First-principles data

Task: estimate the GGA-PBEsol result for CuPt2Y2 in No. 71.
Answer: transverse sound velocity v_t of the polycrystalline aggregate 1.832 km/s and Debye temperature derived from elastic moduli 228.1 K

Q: What does PET-MAD-S 1.6 (machine-learned potential) give for ordered CdS0.25Se0.75 in No. 115?
A: The atomic volume is 27.9 Å3/atom.

Task: estimate the HSE result for W2STe3 in P-3m1.
Answer: theoretical bandgap energy 0.37 eV

Q: What does SCAN give for ordered Si0.5Ge0.5 in No. 146 (7.5 GPa)?
A: The density of states N(E) averaged over approximately E_F ± 0.2 eV is 0.105 states/eV per atom.